Simulation summary

HSE06 on r2SCAN geometries predicts that a Ga atom (bonded to 4 O; to 5 O without the defect; 2.49 Å from the defect) at an O vacancy holding two H (charge 0; as two H on metals; the missing O was bonded to 1 In, 1 Ga and 2 Zn; nearest metals In at 2.1 Å, Zn at 2.1 Å, Zn at 2.1 Å, Ga at 2.5 Å and Zn at 3.4 Å) in a-In–Ga–Zn–O with cation ratio In:Ga:Zn = 1:1:2 (remark: such values missed their lab check; a learned potential made the glass) has a ⁷¹Ga quadrupole coupling constant (C_Q) of -19.5 MHz.
LAK on r2SCAN geometries gives an H atom (neighbours Ga at 1.66 Å (which has 4 O), Zn at 1.77 Å (4 O); nearest O at 2.43 and 2.48 Å) at an O vacancy holding one H (charge -1; as H on metal; the missing O was bonded to 2 In and 1 Zn; nearest metals In at 1.8 Å, In at 1.9 Å, Zn at 2.2 Å, Ga at 2.8 Å and Ga at 3.0 Å) in amorphous InGaZnO4 (remark: such values missed their lab check, which had only other elements; a learned potential made the glass; the structure isn't a minimum in HSE06; it may ionize in a larger cell; metals trap two of the electrons, and in HSE06 such forms are almost never as stable as charge +1) a ²H C_Q of 0.064 MHz and an EFG asymmetry parameter η of 0.28.
hybrid DFT (HSE06) gives Zr on La's site in hexagonal La2O3 (P-3m1) (charge 0, spin 1/2, about Cs symmetry, nucleus: La with 7 O at 2.36 to 2.69 Å, 4.02 Å from the atom with the most spin, mean of 2 alike) (remark: hardly checked against measurements for such a metal; this charge is never the stable one; the isotropic part lacks core polarization) a smallest-magnitude principal value of the HFC tensor A(¹³⁹La) of 12.1 MHz, a principal ¹³⁹La hyperfine coupling of second-largest magnitude of 12.4 MHz and a largest-magnitude principal value of the ¹³⁹La hyperfine tensor of 14.1 MHz.
DFT (r2SCAN) predicts that an added oxygen atom in amorphous WSi2 (mean over cells, without zero-point energy) (remark: not checked against measurements; the glass itself settled at a saddle, which makes this unsure; for H in metallic glasses such barriers are mostly above the measured ones; a learned potential made the glass) has an overall activation barrier per atom for permeation from triplet O2 in the gas phase of -0.46 eV.
HSE06 on r2SCAN geometries gives an In atom (bonded to 5 O; to 6 O without the defect; 3.99 Å from the defect) at interstitial H (charge -1; as H on metal; nearest metals Ga at 1.6 Å, In at 1.9 Å, Ga at 2.9 Å, Ga at 3.3 Å and In at 3.6 Å) in amorphous In-Ga oxide (In:Ga = 1:2) (remark: such values missed their lab check, which had only other elements; a learned potential made the glass; usually not the lowest form at this charge) a ¹¹⁵In NQCC (C_Q) of 168 MHz.
DFT (PBEsol) gives the band of the Ru-C stretch of CH bonded to two C and Ru (mixed with the skeletal bend at CH bonded to two C and Ru; one mode per cell) at the reacting site after the step RuCp2 → Ru(C5H5)* + C5H5* on Ir(111), with a quarter layer of O in fcc hollows (2×2) (1.0 nm² cell) (remark: the product may have lower forms) an average bond length for the stretching mode of 2.190 angstrom.
RPBE gives a single magnesium adatom at a close-packed step of Nb(110) (remark: the same calculation in r2SCAN+rVV10 missed its lab check on metal adatoms; the slab's magnetism may be an artefact) a ΔE_ads at the bottom of the step, from the free atom (negative for exothermic adsorption) of -1.942 eV.
DFT (PBEsol) predicts that a-W48N12O40 (melt-quenched) (remark: a learned potential made the glass) has a closest N···N contact of 2.52 angstrom, a minimum N–O nearest-neighbour separation of 2.36 angstrom, a minimum N–W nearest-neighbour separation of 1.78 angstrom, a closest O···O contact of 2.32 angstrom, a minimum O–W nearest-neighbour separation of 1.72 angstrom and a closest W···W contact of 2.43 angstrom.
harmonic transition-state theory on optB88-vdW//rev-vdW-DF2 predicts that CH3CHCH2(ad) → CH2CHCH2(ad) + H(ad) on Al/Co-terminated CoAl(110) precovered with AlCl at 6.6 × 10¹⁴ cm⁻² (0.91 nm² cell) (remark: the same calculation in rev-vdW-DF2 missed its lab check on clean surfaces' barriers; the layer rearranges into a higher form than its reference, and a lower one may exist) has a log10 of the forward rate coefficient in s⁻¹ at 200 °C of -1.5, a log10 of the forward rate coefficient in s⁻¹ at 300 °C of 1.0, a log10 of the forward rate coefficient in s⁻¹ at 400 °C of 2.8 and a log10 of the reactive sticking coefficient at 300 °C, neglecting site blocking by the layer of -14.3.
ωB97M-V//r2SCAN+rVV10 predicts that Si2H6 adsorbed on bare bixbyite-structured Y2O3(111) (coverage 0.52 per nm², intact) (remark: not checked against measurements; at best metastable, as a reacted form is lower in r2SCAN+rVV10) has an adsorption energy, defined as E(adsorbate/surface) − E(surface) − E(free adsorbate) of -1.44 eV.
harmonic transition-state theory on rev-vdW-DF2 gives the reaction Si3H8* → SiH3SiH2SiH2* + H* on Si-terminated PtSi(011) (axes b < a < c) precovered with 5.1 F per nm² (1.58 nm² cell) (remark: this method missed its lab check on clean surfaces' barriers; it may split as it lands) a log10 of the forward rate coefficient in s⁻¹ at 200 °C of 8.1, a log10 of the forward rate coefficient in s⁻¹ at 300 °C of 8.8 and a log10 of the forward rate coefficient in s⁻¹ at 400 °C of 9.2.
CCSD(T) with measured sublimation enthalpies and rev-vdW-DF2's formation energy of the solid predicts that the reaction WO2Cl2(g) + 5 SiH2Cl2(g) → WSi2(s) + SiCl2(g) + 2 SiO(g) + 10 HCl(g) has a ΔH_rxn(298 K) of 9.25 eV.
DFT (r2SCAN) gives an interstitial Co atom in Si-rich hydrogenated amorphous silicon nitride (a-SiN:H) containing 13 at.% H (charge +3, mean over cells' lowest sites) (remark: the glass is a bond-switching model; charge or spin leaves the guest in some cells; an electronic state is unsure) a total magnetic moment of 1 μB.
r2SCAN+rVV10 with HSE06 band edges gives Te-site Ge in zinc-blende cadmium(II) telluride (in the growth that favours it most, with chemical potentials relative to the elements of 0 eV for Ge and -1.03 eV for Te) (remark: an unsure finite-size correction; not checked against measurements) an E_form at the VBM (q = +4) of 1.71 eV.
DFT (r2SCAN) predicts that an In atom (bonded to 5 O and 1 H; to 6 O without the defect; 2.06 Å from the defect) at an O vacancy holding two H (charge 0; as two H on metals; the missing O was bonded to 2 In and 1 Ga; nearest metals Ga at 1.7 Å, In at 2.2 Å, In at 2.2 Å, In at 3.6 Å and Ga at 3.7 Å) in a-In-Ga-O (cation ratio In:Ga = 1:1) (remark: such values missed their lab check, which had only other elements; a learned potential made the glass; the sign means little, as η is near 1) has a ¹¹⁵In NQCC (C_Q) of -293 MHz and an EFG asymmetry parameter η of 0.98.
DD-r2SCAN gives Sr on Zr's site in monoclinic ZrO2 (P21/c) (net spin 1 μB at charge -1 and 0 μB at charge -2) (remark: one charge is never the lowest (negative U); from an extrapolated curve; such barriers missed their lab check, and real ones can be far lower) a Marcus-theory energy barrier to electron capture, initial charge -1 of 1.48 eV.